Calculated properties

Q: What does r²SCAN+rVV10 give for Ta3TiN6 (P2_1/c)?
A: The E_form is -1.42 eV atom⁻¹.

Q: What does r2SCAN give for ZnCu2Ge2 (P-3m1)?
A: The E_form is 0.08 eV atom⁻¹.

Q: What does r²SCAN+rVV10 give for Mg3Si2S6 (P-31c)?
A: The average volume per atom is 19.6 A^3/atom.

Task: estimate the r²SCAN+U result for ReTiAlO6 (Cmmm).
Answer: D_calc 6.57 g/cm3, decomposition energy (negative if stable) 38 meV atom⁻¹ and DOS(EF) 0.18 per eV per atom